Calculated properties

compound	space group	case	functional	remark	result
monoclinic hafnium oxide	-	sodium on the hafnium site (Na_Hf), total magnetization (μB): 1 for q = 0, 0 for q = -1, metastable minimum for q = -1	r2SCAN	-	mass-weighted displacement ΔQ between the charge states (0/-1) 4.54 amu^½ Å; largest displacement of an atom between the charge states (0/-1) 0.63 Å
am-In2O3	-	mean spectrum of 8 random O atoms, pristine, quenched model 3, 1 eV broadening, energies calibrated against the measured ZnO peak	r2SCAN with half a core hole	not checked against measurements; a learned potential made the glass	peak cross-section of the O K-edge absorption (1st of 2 peaks) 1.05 Mb; peak cross-section of the O K-edge absorption (2nd of 2 peaks) 0.79 Mb
cubic boron arsenide	-	molybdenum on the boron site (Mo_B), [defect] = 1×10²⁰ cm⁻³, q = -1, ignoring scattering from mobile carriers	r2SCAN + T-matrix and Boltzmann transport	this method missed its lab check on dopants that give free carriers	lattice thermal conductivity at 200 K 169 W/(m K); lattice thermal conductivity at 400 K 110 W/(m K); lattice thermal conductivity at 600 K 88.3 W/(m K)
the gas-phase ion-pair formation e⁻ + InCl2I → InCl2⁺ + I⁻ + e⁻	-	-	B2GP-PLYP-D3(BJ)//ωB97X-D3(BJ)	not checked against measurements	thermochemical threshold energy at 0 K 7.86 eV
orthorhombic TiSi2 (titanium disilicide)	Cmcm	vacancy-mediated Ti self-diffusion jump, jump vector (1, 0, 0) in fractional coordinates, jump length 3.53 Å	RPBE + a wind-force scattering model	the same calculation in r2SCAN missed its lab check; its sign is often wrong in transition metals	electron-wind coefficient K, the wind's effective charge times the resistivity (negative if pushed along the electron flow) (current along the jump) -409 μΩ cm
the reaction CFO* → CF* + O* on W(110)	-	-	optB88-vdW//rev-vdW-DF2	not checked against measurements	reaction energy (each species adsorbed separately) -1.74 eV
cleavage of the Si-N bond in SiF3-NHSiH3 (Si3N4 cluster model) by aqueous F⁻ in the presence of NH4⁺	-	3 extra explicit H2O, [preassociated etchant] = 1 M, associative mechanism	ωB97M-V/SMD//B3LYP-D4	this method missed its lab check; ωB97M-V's Si-N barriers are far below those from measured etch rates	Gibbs energy barrier at 25 °C (largest rise from the reactants or any minimum reached first) 37.3 kJ/mol; log10 of the Eyring rate per bond in s⁻¹ (25 °C, 1 mol/L of preassociated etchant) 6.3
gaseous TiClBr3⁺	-	doublet, cation of: tribromochlorotitanium	ωB97X-D3(BJ)	-	Ti-Cl distance 2.105 Å; shortest Ti-Br distance (center to ligand) 2.244 Å; longest Ti-Br distance (center to ligand) 2.375 Å; smallest Br-Ti-Br angle 76 degrees; largest Br-Ti-Br angle 115 degrees; smallest Br-Ti-Cl angle 115 degrees
hydroxylated m-ZrO2(-111) slab with 4.5 bridge-bonded OH per nm² of surface	-	C atom (in C9H17N2Zr; bonded to H, 2 C and Zr; one of 5 alike) of the adsorbed product of the step O-H* + ZrCp(NMe2)3 → O-Zr(C5H5)(NMe2)2* + HNMe2, adsorption density 0.75 nm⁻²	r2SCAN ΔSCF on r2SCAN+rVV10 geometries	not checked against measurements; the product may have lower forms	core-level C 1s binding-energy shift (relative to C bonded to H, 2 C and Zr in gaseous ZrCp(NMe2)3) -0.64 eV; initial-state part of the C 1s shift (relative to C bonded to H, 2 C and Zr in gaseous ZrCp(NMe2)3) 0.23 eV; final-state (screening) part of the C 1s shift (relative to C bonded to H, 2 C and Zr in gaseous ZrCp(NMe2)3) -0.87 eV
amorphous In-Ga-Zn-O (In:Ga:Zn = 3:1:2)	-	O atom (bonded to 3 In and 1 Ga; 2.95 Å from the defect) at an O vacancy holding one H (charge +1; as H on metal; the missing O was bonded to 3 In; nearest metals In at 2.0 Å, In at 2.0 Å, In at 2.2 Å, Ga at 3.5 Å and Zn at 3.7 Å)	r2SCAN	such values missed their lab check; a learned potential made the glass; the sign means little, as η is near 1	quadrupole coupling C_Q of ¹⁷O -1.67 MHz; field-gradient asymmetry η 0.99
tetragonal TiO2 (titanium dioxide)	P42/mnm	shear displacement by [10-1] across the (101) plane, slip between atomic layers separated by 0.76 Å	PBEsol on r2SCAN geometries	not checked against measurements; the crystal is soft or unstable, so it depends on the cell's height	unstable stacking fault energy (relaxed only along the normal) 2017 mJ/m²
amorphous indium gallium zinc oxide (In:Ga:Zn = 1:4:1 in atomic ratio) with interstitial oxygen	-	site with a peroxide configuration at q = 0, one O bonded to two In (2.19, 2.19 Å), the other to Ga (1.87 Å) and In (2.27 Å)	HSE06	a learned potential made the glass; not checked against measurements, and a related check on crystals missed; the RPA puts such levels lower in energy; one site in one model; includes a lasting rearrangement of the glass	transition level below conduction band (0/-2) 1.40 eV